Calculated properties

GaHg<sub>2</sub>NaF<sub>8</sub> in P2/m was studied in DFT-r2SCAN, where its avg. Bader vol. (Na) equals 8.8 Å3, its avg. Bader vol. (Hg) equals 18.5 Å3, its avg. Bader vol. (Ga) equals 6.6 Å3 and its avg. Bader vol. (F) equals 15.2 Å3.
Within DFT-r2SCAN, WFe3Pt12 in P4/mmm is found to have an avg. Bader vol. (W) of 12.3 Å3, an avg. Bader vol. (Fe) of 9.7 Å3 and an avg. Bader vol. (Pt) of 16.3 Å3.
Ag3Ni3TeO8 in C2/m was studied in r2SCAN+U, where its avg. Bader vol. (Ag) equals 21.0 Å3, its avg. Bader vol. (Ni) equals 8.6 Å3, its avg. Bader vol. (Te) equals 8.6 Å3 and its avg. Bader vol. (O) equals 12.2 Å3.
Within r2SCAN+rVV10, C<sub>6</sub>H<sub>2</sub>Cl<sub>3</sub>OTl in C2/c is found to have an avg. Bader vol. (Tl) of 28.9 Å3, an avg. Bader vol. (H) of 6.0 Å3, an avg. Bader vol. (C) of 9.4 Å3, an avg. Bader vol. (O) of 14.1 Å3 and an avg. Bader vol. (Cl) of 27.6 Å3.
Hf6CrIn2 in P-62m was studied in DFT-r2SCAN, where its avg. Bader vol. (Hf) equals 19.1 Å3, its avg. Bader vol. (Cr) equals 21.2 Å3 and its avg. Bader vol. (In) equals 28.1 Å3.
creedite (Ca<sub>3</sub>Al<sub>2</sub>(SO<sub>4</sub>)(OH)<sub>2</sub>F<sub>8</sub>·2H<sub>2</sub>O) was studied in DFT-r2SCAN, where its avg. Bader vol. (Ca) equals 11.6 Å3, its avg. Bader vol. (Al) equals 3.0 Å3, its avg. Bader vol. (H) equals 1.8 Å3, its avg. Bader vol. (S) equals 3.5 Å3, its avg. Bader vol. (O) equals 15.8 Å3 and its avg. Bader vol. (F) equals 14.1 Å3.
Ag<sub>2</sub>Ca in Imma was studied in DFT-r2SCAN, where its avg. Bader vol. (Ca) equals 15.1 Å3 and its avg. Bader vol. (Ag) equals 27.0 Å3.
Within DFT-r2SCAN, Hf2PdCu3Al2 in P-4m2 is found to have an avg. Bader vol. (Hf) of 13.5 Å3, an avg. Bader vol. (Pd) of 22.0 Å3, an avg. Bader vol. (Cu) of 16.9 Å3 and an avg. Bader vol. (Al) of 10.5 Å3.
Within DFT-r2SCAN, AlZnAgMg in F-43m is found to have an avg. Bader vol. (Mg) of 5.8 Å3, an avg. Bader vol. (Ag) of 25.2 Å3, an avg. Bader vol. (Zn) of 20.7 Å3 and an avg. Bader vol. (Al) of 14.3 Å3.
Within DFT-r2SCAN, Al<sub>4</sub>NiEuSi<sub>2</sub> in P4/mmm is found to have an avg. Bader vol. (Eu) of 18.9 Å3, an avg. Bader vol. (Ni) of 30.5 Å3, an avg. Bader vol. (Al) of 8.3 Å3 and an avg. Bader vol. (Si) of 27.3 Å3.
Within DFT-r2SCAN, Ce2CoGa9Ge2 in P4/nmm is found to have an avg. Bader vol. (Ce) of 20.6 Å3, an avg. Bader vol. (Co) of 14.1 Å3, an avg. Bader vol. (Ga) of 18.2 Å3 and an avg. Bader vol. (Ge) of 21.7 Å3.
Within DFT-r2SCAN, Nb3Sb(PO4)6 in Pc is found to have an avg. Bader vol. (Nb) of 8.9 Å3, an avg. Bader vol. (Sb) of 15.9 Å3, an avg. Bader vol. (P) of 2.8 Å3 and an avg. Bader vol. (O) of 16.8 Å3.
CuF in I4<sub>1</sub>/amd was studied in DFT-r2SCAN, where its avg. Bader vol. (Cu) equals 13.5 Å3 and its avg. Bader vol. (F) equals 14.1 Å3.
Within DFT-r2SCAN, NbZr in P4/nmm is found to have an avg. Bader vol. (Zr) of 20.2 Å3 and an avg. Bader vol. (Nb) of 21.0 Å3.
LaF<sub>3</sub> in Pnma was studied in DFT-r2SCAN, where its avg. Bader vol. (La) equals 17.1 Å3 and its avg. Bader vol. (F) equals 13.4 Å3.
CrFeCs<sub>2</sub>S<sub>4</sub> in Fddd was studied in r2SCAN+rVV10, where its avg. Bader vol. (Cs) equals 37.7 Å3, its avg. Bader vol. (Fe) equals 12.1 Å3, its avg. Bader vol. (Cr) equals 10.7 Å3 and its avg. Bader vol. (S) equals 33.3 Å3.